amorphous-phase InGaZnO₄, Ga atom (neighbours O at 1.82, 1.85, 1.86 and 1.92 Å; nearest metal Zn at 2.86 Å; 4.12 Å from the defect) at an O vacancy (charge +1; the missing O was bonded to 2 In and 1 Ga; nearest metals In at 1.7 Å, Ga at 1.9 Å, In at 2.3 Å, Ga at 3.7 Å and Ga at 3.7 Å) by HSE06 on r2SCAN geometries (remark: a learned potential made the glass; this form is never the stable one in HSE06) → site-projected s spin magnetisation (PAW sphere) 0.003 electrons, spin-up minus spin-down p occupancy of the atom's PAW sphere 0.004 electrons, d contribution to the atomic spin moment inside the PAW sphere 0.001 electrons
α-quartz O₂Si in #154, Feᵢ, charge +1, spin 3/2, about C2 symmetry, nucleus: Si with 4 O at 1.59 to 1.65 Å, 2.73 Å from the atom with the most spin by DD-PBE0 on HSE06 geometries → spin density integrated over the atom's Voronoi cell -0.001 electrons
bare Ru(0001), reaction [C6H15O3Si]* + Ru(chd)(CO)3 → [C6H15O3Si]Ru(chd)(CO)2* + CO (Ru(chd)(CO)3 = tricarbonyl(1,3-cyclohexadiene)ruthenium) at a full inhibitor layer of trimethoxy(propyl)silane (bound by Si(nPr)(OMe)3 → SiC6H15O3* + ½ H2; 1.9 per nm²), 1.57 nm² cell, gas at 10 Pa by transition-state theory on r2SCAN+rVV10 (remark: not checked against measurements; with estimated vibrations) → log10 of the pre-exponential factor for the reaction from the adsorbed state in s⁻¹ at 250 °C 10.2, log10[k(250 °C)/s⁻¹] for the adsorbed precursor state reacting -8.6
4H-CSi in #186, Cu_Si, ground-state configuration in each charge state by hybrid DFT (HSE06) (remark: a doubtful electronic state; it may have changed its form; not checked against measurements) → Fermi level above E_V at which the stable charge state changes between -1 and -2, with +2% biaxial strain in the (001) plane 1.685 eV
hydroxylated (-111) surface of monoclinic HfO₂ with 2.3 terminal and 2.3 bridging OH groups per nm², Mo atom (bonded to 6 F, and to 2 O of the surface) of intact adsorbed MoF6, θ = 0.76 nm⁻² by HSE06 ΔSCF on r2SCAN+rVV10 geometries (remark: its lab check passed, but had no case like this; partly dissociated, with a bond stretched by over 18%; its calibration, in a metal, may not carry over; less sure, as electrons probably drifted into a level that the hole pulls down; functionals disagree widely; less sure for a transition metal in a compound) → Mo 3d5/2 core ionization energy (relative to the vacuum level of the surface with no adsorbate, calibrated using one experimental peak) 240.79 eV
Al₂O₃ in #167, corundum structure, uniaxial tension along [2-1-13], all other stress components relaxed by DFT (r2SCAN) → stiffness of the softest long-wavelength acoustic mode at a tensile strain of 8.8% 31.9 GPa
Si, Hᵢ, spin magnetic moments of 0 and 1 μB in charge states +1 and 0, respectively by hybrid DFT (HSE06) (remark: one charge is never the lowest (negative U); such barriers missed their lab check, and real ones can be far lower) → Marcus-theory energy barrier to electron capture, initial charge +1 0.13 eV
bare W(110), HfCl4 adsorbed on a full inhibitor layer of (dimethylamino)dimethyl(octyl)silane (bound by SiMe2(nOct)(NMe2) → SiC11H26N* + CH3*; 1.3 per nm²), less one molecule per cell,, 1.48 nm² cell, gas at 10 Pa by transition-state theory on rev-vdW-DF2//r2SCAN+rVV10 (remark: not checked against measurements; with estimated vibrations) → common logarithm of the fraction of sites occupied by the intact molecule at equilibrium at 250 °C, disregarding reactions 0.0
O(2×1)/Mo(110) with threefold-hollow adsorption at θ_O = 0.5, surface Mo atom (bonded to O and 10 Mo, and to N of the adsorbate; 1.1 Å below the adsorbate-free surface's top heavy atom) beside intact adsorbed imidazole, θ = 0.89 nm⁻² by RPBE ΔSCF on r2SCAN+rVV10 geometries (remark: its lab check passed, but had no case like this; at best metastable, as a reacted form is lower) → E_B(Mo 3d5/2) (E_F = 0, calibrated to one experimental line) 228.08 eV, molybdenum 3d5/2 core-electron binding energy shift (ΔCEBE) from the same level in the substrate 0.18 eV
TaSi2 in P6222, Ti on Si's site by DFT (r2SCAN) (remark: not checked against measurements) → heat of solution of titanium (references: bulk Ti and bulk Si) 0.86 eV